Crystal	System	Method	Remark	Result
(100)-oriented silicon with 13.5 × 10¹⁴ fluorine atoms/cm² added to its bare p(2×2) asymmetric-dimer surface	one impact of a neutral 15 eV Ar atom, impact along the surface normal, aimed at 0.1 Å from the centre of the broadest gap between the top-lying atoms, b = 1.44 Å relative to F 0.5 Å below the top and b = 0.89 Å relative to Si 3.5 Å below the top, slab at 0 K, depths from the host's highest atom, sign negative above it	r²SCAN molecular dynamics	one trajectory, not a mean	projectile KE after 289.8 fs 2.21 eV
rearranged form of amorphous Si3N4 with NH2 and NH	one impact of a neutral 5 eV Cl atom, incident along the normal, aimed at a point 0.1 Å from the highest Si atom, on a line that passes 0.60 Å from H 0.7 Å above the top and 0.66 Å from N at the top, slab at 0 K, depths below the host's highest atom, negative above it	r²SCAN molecular dynamics	the total energy wasn't well conserved; one trajectory, not a mean; a learned potential made the glass	projectile KE after 1.3 fs 5.44 eV; projectile KE after 13.3 fs 5.48 eV; projectile KE after 25.3 fs 4.74 eV; projectile KE after 39.2 fs 2.77 eV; projectile KE after 58.4 fs 1.51 eV; projectile KE after 80.2 fs 1.34 eV
pristine TiN(100)	one impact of a neutral 5 eV F atom, incident along the normal, aimed at a point 0.1 Å from the highest Ti atom, on a line that passes 0.10 Å from Ti 0.2 Å below the top and 0.10 Å from N 2.2 Å below the top, slab at 0 K, at the moment of the greatest force on the projectile	r²SCAN molecular dynamics	the total energy wasn't well conserved; one trajectory, not a mean	E_kin of the projectile 0.39 eV
free monolayer of h-BN	one impact of a neutral 25 eV Ar atom, incident along the normal, aimed at a point 0.1 Å from the middle of the widest gap between the top atoms, on a line that passes 1.35 Å from N at the top and 1.38 Å from B at the top, slab at 0 K, depths below the host's highest atom, negative above it	r²SCAN molecular dynamics	one trajectory, not a mean	projectile KE after 75.9 fs 1.29 eV; projectile KE after 100.5 fs 1.35 eV